Computed values

| compound | space group | functional | longest Pd–neighbour distance in the first coordination sphere [Å] |
|---|---|---|---|
| PtPdSi2 | Pmn21 | DFT-PBEsol | 2.894 |